First-principles data

* LuNbS6 (Pm): SevenNet-l3i5+D3(BJ) (machine-learned potential) lowest optical phonon at the zone centre (negative if imaginary) 56.94 cm⁻¹
* anatase hafnium(IV) oxide: DFT (PBE) lattice constant a 4.005 Å, lattice constant c 10.58 Å
* orthorhombic YSc2N3(010) surface (Immm), 4.7 Å thick: SevenNet-0 (machine-learned potential) surface energy 1.03 J/m2
* 2H-copper aluminum dioxide(11-20) surface, 4.3 Å thick: WC electron affinity 3.45 eV
* C15 KBi2, neutral K vacancy defect (VK), 24-atom supercell, Bi-rich conditions: DFT (LDA) (remark: doubtful: it includes the strain energy of another functional's geometry) formation energy 0.77 eV
* rhombohedral FeNiAs4 (R-3m): DFT (PBEsol) lattice constant a 4.082 Å, lattice constant c 19.53 Å, density 7.321 g/cm³, mean distance to the nearest neighbour 2.453 Å, shortest distance between two atoms 2.424 Å; vs expt.: Fe0.5Ni0.5As2 (alloy, loellingite, Pnnm): density = 7.28 g/cm³
* TiNbO4 (I-4m2): HSEsol largest spin moment on one atom 0.489 μB
* β-titanium(III) bromide, substitutional Hf impurity at the Ti site (HfTi), 1 of 6 replaced: PBE+D3(BJ) substitution energy -0.72 eV
* body-centered cubic wolfram: PW91 density of states within about 0.2 eV of the Fermi level 0.457 states/eV per atom, mean Fermi velocity 8.283 10⁵ m/s
* fcc platinum, neutral H interstitial (H_{i}), simulation box of 27 atoms: optB86b-vdW density of states within about 0.4 eV of the Fermi level 1.393 states/eV per atom
* trigonal lithium metaniobate, substitutional Ti impurity at the Nb site (TiNb), 1 of 8 replaced: DFT (PBEsol) lattice constant a 5.124 Å, lattice constant c 13.79 Å, mean distance from the doped site to its 6 nearest neighbours 1.973 Å, change in volume per atom -0.506 %
* cubic KNaZn2F6 (Fm-3m): DFT (PBE) elastic Debye temperature 404.9 K